Simulation summary

Formula  Space group  Theory  Remark  Highest zone-center phonon [cm-1]
Cu$_2$GeSeTe$_2$  Imm2, No. 44  PET-OMat-S (machine-learned potential)  without LO-TO splitting  209
In$_2$AlAs$_2$Sb  Cm, No. 8  DFT (PBEsol)  without LO-TO splitting  337